{"formula": "wurtzite AlN", "sg": "P63mc", "case": "Sc on Al's site next to Y on Al's site, in its lowest form at each charge", "xc": "r2SCAN", "remark": "not checked against measurements", "lowest eigenvalue of the elastic dipole tensor in charge state -1, with the Fermi level at the VBM (positive for lattice expansion) [eV]": 20.5, "P2 (principal elastic dipole components ordered P1 ≤ P2 ≤ P3, positive = expansive), q = -1, EF = E_VBM [eV]": 32.9, "largest elastic dipole eigenvalue at charge -1, Fermi energy at the valence-band maximum (positive if the lattice expands) [eV]": 35.7}
{"formula": "Ca at the Σ5 (210)[001] symmetric tilt grain boundary in bcc Mo", "case": "one solute atom per 0.89 nm²", "xc": "r2SCAN", "remark": "not checked against measurements", "E_seg^FS (substitutional site in bulk Mo → most stable site on either fracture surface, negative = bound) [eV]": -4.74}
{"formula": "the reaction Rh(C2H4)2(acac)* → Rh(CH3C(O)CHC(CH2)O)(C2H4)2* + H* on Rh(111) precovered with 11.4 Al per nm²", "case": "1.57 nm² cell, acac: acetylacetonate", "xc": "RPBE//rev-vdW-DF2", "remark": "the layer has a lower arrangement that the search missed; the barrier may be far too high, as the path may not begin at the reactant's lowest pose; the surface itself rearranges; the search may have missed a lower arrangement of the layer; the clean surface's value is doubtful; it binds differently on the clean surface", "difference in gas-referenced transition-state energy between the covered and clean surfaces (covered − clean) [eV]": -1.49}
{"formula": "Si2N2O", "sg": "Cmc21", "case": "interstitial Fe, in the lowest form on its migration path", "xc": "r2SCAN", "remark": "not checked against measurements", "charge-state +2 relaxation volume, Fermi level pinned to the valence band edge [Å3]": -12.3, "V_rel (q = +2, EF = CBM) [Å3]": 9.0}
{"formula": "gas-phase dissociative electron attachment e⁻ + AsMe2(OiPr) → AsMe2 + OiPr⁻", "xc": "B2GP-PLYP-D3(BJ)//ωB97X-D3(BJ)", "remark": "not checked against measurements", "thermochemical threshold at 0 K [eV]": 1.39}
{"formula": "a free-standing (001) film of 6 cation layers cut from monoclinic (P21/c) ZrO2", "case": "2×1 cell, bare, doped with 2 N for O and 1 O vacancy per 54 Å² cell, dopants in the second cation layer", "xc": "r²SCAN+rVV10", "remark": "not checked against measurements; includes a move of the O vacancy to the surface", "mean cation-only coordination number of N": 3, "average N bond length [Å]": 2.055, "average Bader charge on the nitrogen atoms [e]": -1.61, "N–N nearest-neighbour separation [Å]": 5.78, "d_min(N–V_O) [Å]": 3.51, "average change in the vectors between bonded atoms far from any dopant [Å]": 0.02}
{"formula": "Si-terminated NbSi2(10-12) with one Nb atom 3.3 Å below the surface replaced by Pd", "xc": "BEEF-vdW on rescaled rev-vdW-DF2 geometries", "remark": "the same calculation in rev-vdW-DF2 missed its lab check on pure metals", "substitution energy E_sub (Pd on the Nb site, elemental solid reference states) [eV]": 1.47, "impurity segregation energy, E(this site) − E(same site type 4.1 Å deep) [eV]": -0.38}
{"formula": "reaction Rh(acac)3* → Rh(acac)2* + acac* on Al/Rh-terminated RhAl(110)", "case": "acac: acetylacetonate", "xc": "RPBE//rev-vdW-DF2", "remark": "the barrier may be far too high, as the path may not begin at the reactant's lowest pose; DFT didn't follow the whole path; the reactant is unbound in this method, so this means little", "ETS − EIS, with the adsorbed reactant as initial state [eV]": 0.56}